DFT results

According to GGA-PBEsol, the (010) face of AlGa3P3As in Cm, #8 (3.9 Å slab) has a CBM depth below vacuum of 3.64 eV.